{"formula": "bare Si(100) slab with p(2×2) dimer buckling", "case": "surface Si atom (bonded to 3 Si, and to N of the adsorbate; 0.3 Å below the adsorbate-free surface's top heavy atom; one of 2 alike) beside intact adsorbed Ta(NMe2)5, adsorption density 0.85 nm⁻²", "xc": "HSE06 ΔSCF on r2SCAN+rVV10 geometries", "remark": "its lab check passed, but had no case like this; partly dissociated, with a bond stretched by over 18%; at best metastable, as a reacted form is lower", "Si 2p3/2 core-level binding energy (CLBE, from the surface's pre-adsorption vacuum level, aligned to one measured peak) [eV]": 105.05, "Si 2p3/2 binding energy shift relative to the substrate peak [eV]": 0.76}
{"formula": "dried amorphous SiO2, with strained, exposed Si and 1.4 free OH per nm²", "case": "surface Si atom (bonded to 4 O, and to O of the adsorbate; 1.5 Å below the adsorbate-free surface's top heavy atom) beside intact adsorbed SiMe3(OMe), coverage 0.69 per nm²", "xc": "PBEsol ΔSCF on r2SCAN+rVV10 geometries", "remark": "its lab check passed, but had no case like this; one small patch, and a learned potential made the glass; the surface is metastable, as it has a lower form", "Si 2p3/2 core-level binding energy (CLBE, from the surface's pre-adsorption vacuum level, aligned to one measured peak) [eV]": 109.15, "Si 2p3/2 binding energy shift relative to the substrate peak [eV]": 0.58}